Calculated properties

Formula & Space group & System & Method & Remark & Substitutional energy [eV] \\
\hline
TiMoS3Te & P3m1 & Fe substituting for Ti, 1 in 4 & MACE-MPA-0 (machine-learned potential) & doubtful: it includes the strain energy of another functional's geometry & 1.86 \\
Ge3 Sn1 & Fmm2 & As incorporated on the Sn sublattice, 1 in 8 & revPBE & doubtful: it includes the strain energy of another functional's geometry & 0.22 \\
Ge1 Pt1 S2 Se2 & - & Sb incorporated on the Se sublattice in a sheet, 1 in 12 & DFT (PBE) & doubtful: it includes the strain energy of another functional's geometry & 1.24 \\
Al1 As1 Ga2 Sb2 & P3m1 & Si incorporated on the Sb sublattice (next to 3 Al and 1 Ga), 1 in 8 & PBE+D3(BJ) & doubtful: it includes the strain energy of another functional's geometry & 0.74 \\
Al4 As3 Sb1 & P-43m & Sn incorporated on the Sb sublattice, 1 in 4 & DFT (LDA) & doubtful: it includes the strain energy of another functional's geometry & 1.51 \\
O8 Ti1 V3 & Cmmm & Cl incorporated on the O sublattice (site 1 of 3), 1 in 16 & DFT (LDA) & doubtful: it includes the strain energy of another functional's geometry & 3.20 \\
Al1 N1 & F-43m & Mg incorporated on the Al sublattice, 1 in 16 & PBE+D3(BJ) & doubtful: it includes the strain energy of another functional's geometry & 3.36 \\
Ta6AlSiC4 & P-6m2 & Ge substituting for Si, 1 in 4 & PET-OMAD-S (machine-learned potential) & - & 0.25 \\